Simulation summary

Pnma CaZrO3(100) on F-43m BP(110)
functional: r²SCAN+rVV10 with HSE06 band edges
VBO (film − the substrate): -3.47 eV
CBO (film − the substrate): 0.212 eV

ZrSi2(021) [Cmcm] contact to BaTiF6(11-20) [R-3m], lattice match 3
functional: r²SCAN+rVV10 with HSE06 band edges
remark: this method failed a lab check: a barrier's change between two metals on one substrate
n-SBH: 0.586 eV
p-SBH: 6.05 eV

Fm-3m Au(111) on I41/a CaMoO4(101), fit 2
functional: r²SCAN+rVV10
closest atomic contact across the interface: 2.52 Å
interfacial dipole energy: 0.831 eV

bilayer WS2
functional: r²SCAN+rVV10
normal stiffness: 74.4 GPa/nm
ks: 24.9 GPa/nm
spacing between the closest atomic planes of the two layers: 3.14 Å

AuTl/a-SiO2 stack
functional: r²SCAN with HSE06 band edges
remark: a learned potential made the glass; doubtful
p-SBH: 5.65 eV

I-42d ZnGeP2(100) on I-4 Cu2ZnSnS4(100)
functional: r²SCAN+rVV10 with HSE06 band edges
VBO (film − the substrate): 0.00627 eV
CBO (film − the substrate): 0.544 eV

Fe5Si3 on Si(111)
functional: r²SCAN with HSE06 band edges
n-SBH: 0.508 eV
p-SBH: 0.611 eV

monoclinic YSc3O6 (space group P2_1/m, No. 11), (10-3) slab
functional: r2SCAN
surface energy per unit area: 1.45 J m⁻²

R-3m KLaO2(0001) on Fddd SrN6(001)
functional: r²SCAN+rVV10
separation work: 0.164 J m⁻²
closest atomic contact across the interface: 3.01 Å
interfacial dipole energy: -1.79 eV

GeAsSe(001) [Pnna] on CdTe(110) [F-43m]
functional: r²SCAN+rVV10
separation work: 0.171 J m⁻²
closest atomic contact across the interface: 3.54 Å
interfacial dipole energy: 0.0275 eV

TlBr(110) [Pm-3m] on BaSnO3(110) [Pm-3m], lattice match 4
functional: r²SCAN+rVV10
separation work: 0.972 J m⁻²
closest atomic contact across the interface: 2.57 Å
interfacial dipole energy: -0.501 eV

Al(111) [Fm-3m] on BaSe(100) [Fm-3m]
functional: r²SCAN+rVV10
closest atomic contact across the interface: 2.54 Å
interfacial dipole energy: 1.51 eV

Sb2Te2Se/CdI2 heterobilayer
functional: HSE06 with r²SCAN's spin-orbit shift
calculated bandgap of the bottom layer: 3.12 eV
calculated bandgap of the top layer: 0.762 eV

Fm-3m TiN(100) on F-43m LiZnP(110)
functional: r²SCAN+rVV10
remark: this method failed a lab check: work of separation
separation work: 0.791 J m⁻²

GeO2(110) [P4_2/mnm] on YCuS2(100) [Pnma]
functional: r²SCAN+rVV10
separation work: 1.56 J m⁻²
closest atomic contact across the interface: 2.25 Å
interfacial dipole energy: 0.640 eV

GaAs(110) [F-43m] on AgCl(100) [Fm-3m]
functional: r²SCAN+rVV10
separation work: 0.791 J m⁻²
closest atomic contact across the interface: 2.37 Å
interfacial dipole energy: 0.535 eV

Zr3GeO8(103) [I-42m] on RuGa2(111) [Fddd]
functional: r²SCAN+rVV10
separation work: 1.90 J m⁻²
closest atomic contact across the interface: 1.90 Å
interfacial dipole energy: 0.278 eV

In4Sn3O12(001) [P-1] on MgPdF6(0001) [R-3]
functional: r²SCAN+rVV10
separation work: 1.08 J m⁻²
closest atomic contact across the interface: 1.91 Å
interfacial dipole energy: -2.77 eV

ZrNi2Si3 (space group I4/mmm)
functional: r2SCAN
formation enthalpy: -0.71 eV atom⁻¹

R-3m Bi4Se3(0001) on I4/mmm In(101)
functional: r²SCAN+rVV10
separation work: 0.602 J m⁻²
closest atomic contact across the interface: 3.13 Å
interfacial contact potential: 0.571 eV

Nb3Ge(110) [Pm-3n] on AlSb(110) [F-43m]
functional: r²SCAN+rVV10
remark: this method failed a lab check: work of separation
separation work: 3.08 J m⁻²

tetragonal CaCu2O2 (space group I4_1/amd, No. 141)
functional: r2SCAN
mean atomic volume: 13.1 Å^3/atom

SmSI(0001) [R-3m] grown on In4Te3(100) [Pnnm]
functional: r²SCAN+rVV10 with HSE06 band edges
remark: 4f levels left out
VBO (film − the substrate): -2.59 eV
CBO (film − the substrate): 0.120 eV

Mo(110) on Sr-ended SrZrO3(101) (orthorhombic perovskite structure)
functional: r²SCAN+rVV10 with HSE06 band edges
n-SBH: 1.18 eV

NiSi3P4(100) [I-42m] on Cu2ZnSnS4(100) [I-4]
functional: r²SCAN+rVV10
closest atomic contact across the interface: 2.20 Å

KHoS2(0001) [R-3m] grown on NaHoS2(0001) [R-3m]
functional: r²SCAN+rVV10 with HSE06 band edges
remark: 4f levels left out
VBO (film − the substrate): 0.0328 eV
CBO (film − the substrate): 0.103 eV

Fm-3m Cu(100) on R-3m RbTmO2(10-14), fit 3
functional: r²SCAN+rVV10
closest atomic contact across the interface: 2.01 Å
interfacial dipole energy: 2.88 eV

Hf3Te2(001) [I4/mmm] on AuSn(0001) [P6_3/mmc]
functional: r²SCAN+rVV10
closest atomic contact across the interface: 2.77 Å

InGaAs2(100) [P-4m2] [zincblende (110)] on CaIn2P2(10-10) [P6_3/mmc]
functional: r²SCAN+rVV10
separation work: 0.376 J m⁻²
closest atomic contact across the interface: 2.70 Å
interfacial dipole energy: 0.346 eV

W(110) [Im-3m] on CrO2(110) [P4_2/mnm], lattice match 2
functional: r²SCAN+rVV10
separation work: 3.64 J m⁻²
closest atomic contact across the interface: 1.83 Å
interfacial contact potential: -1.01 eV

Bi3Ta/a-SiO2 stack
functional: r²SCAN with HSE06 band edges
remark: a learned potential made the glass; doubtful
p-SBH: 5.18 eV

NaCl(100) [Fm-3m] grown on AgCl(100) [Fm-3m]
functional: r²SCAN+rVV10 with HSE06 band edges
VBO (film − the substrate): -1.84 eV
CBO (film − the substrate): 2.48 eV